Computed values

compound  symmetry  system  functional  result
Li2Sr3Nb4O13  I4/mmm  -  r²SCAN+rVV10  smallest eigenvalue of the plasma frequency tensor 0.08 eV; intermediate-to-maximum principal plasma frequency ratio 1; solar-weighted absorptance of a planar surface 56 %; daylight transmittance at a film thickness of 10 nm 99 %; Q_LSP (−ε′/ε″) at 633 nm 0.00; optical reflectivity at a wavelength of 633 nm 1 %
AsTe  Fm-3m  (311) surface plane  r²SCAN+rVV10  surface energy σ 0.46 J/m2